With HISS, we obtain for a Si dangling bond (backed by three Si, a centre of the Pb family) with added O near the interface of SiO$_2$ on Si$_{0.75}$Ge$_{0.25}$(110) coherently strained to Si (0.8 angstroms inside the Si$_{0.75}$Ge$_{0.25}$ from interface 2) (remark: one site in one model; a lower structure may be missing; the passivant also bonds to other atoms; the defect moves or rebonds away from this site; the same calculation in HSE06 missed its lab check) a transition level above valence band of Si0.75Ge0.25 (+1/0) of 0.41 eV.